DFT results

When In1 Sb2 Sc1 Se6 (No. 160) is calculated with DFT-HSE06, the computed band gap is 0.64 eV.
We ran DFT-PBEsol on Cr5 W3 (No. 123) (remark: without LO-TO splitting) and found that its highest zone-center phonon is 327 cm-1.
We ran DFT-PBEsol on YZr2Ni (P4mm) and found that its density of states within about 0.2 eV of the Fermi level is 1.026 states/eV per atom, its mean Fermi velocity is 2.906 10⁵ m/s, its shear modulus (Hill average) is 37.08 GPa, its Young's modulus (Hill average) is 97.30 GPa, its elastic constant C11 is 162.0 GPa and its elastic constant C12 is 43.81 GPa.
We ran DFT-r2SCAN on Ta1 Te4 (No. 124) (+0.8% uniaxial strain along [001]) and found that its mean transverse strain is -0.076 %.
We ran SCAN0 on Hg1 Mg3 S4 (No. 215) and found that its computed smallest direct gap is 3.832 eV.
When La1 P4 Sn3 (No. 221) is calculated with SCAN, the computed band gap is 0.00 eV.
When Cs1 Rb1 Te1 (No. 216) is calculated with DFT-HSE06, the computed band gap is 2.57 eV.
We ran SCAN on ZrNi5 (Cmmm) (on the lattice of TiNi5) and found that its density of states within about 0.2 eV of the Fermi level is 0.887 states/eV per atom.